Calculated properties

single rhodium atom on the (0001) face of magnesium; r²SCAN+rVV10; closest Mg separation at the diffusion saddle point (lowest-barrier hop): 2.38 angstrom; height h at the TS of the most favorable hop, above the top atom of the clean surface: 1.40 angstrom; absolute Hirshfeld spin moment of the adatom at the saddle point of the easiest hop: 0.00 μB